Simulation summary

Q: What does DFT-r2SCAN give for scandium iron carbide (ScFeC<sub>2</sub>) (P4/nmm)?
A: The net moment is 0.00 μB/atom.

Task: estimate the DFT-r2SCAN result for Fe<sub>4</sub>Ba<sub>2</sub>OS<sub>5</sub> (Pmm2).
Answer: shear modulus 21 GPa and Young's modulus 55 GPa

Q: What does DFT-r2SCAN give for marcasite-type OsAs<sub>2</sub>?
A: The bulk modulus is 181 GPa.

Task: estimate the DFT-r2SCAN result for Mg<sub>3</sub>Ta<sub>4</sub>ReAu<sub>4</sub> intermetallic (P4/mmm).
Answer: bulk modulus 140 GPa

Q: What does perturbation theory (r²SCAN) give for lutetium copper antimonide (Lu<sub>3</sub>Cu<sub>3</sub>Sb<sub>4</sub>) (I-43d) (temperature: 600, bands: hse06, carriers: holes, doping: 19)?
A: The electronic permittivity, as AMSET was given it is 23.3.

Task: estimate the r²SCAN+rVV10 result for Sn<sub>3</sub>GeSe<sub>8</sub> (P-3m1).
Answer: density 5.75 g/cm³, energy above competing phases 45 meV/atom and cohesive energy 3.37 eV/atom

Task: estimate the r²SCAN+rVV10 result for a (310) slab of BaRbAsSe<sub>4</sub> (Pnma).
Answer: surface energy 0.29 J/m2

Q: What does r²SCAN+rVV10 give for iridium telluride (Ir<sub>2</sub>Te<sub>5</sub>) (P1)?
A: The shear modulus is 56 GPa and the Young's modulus is 137 GPa.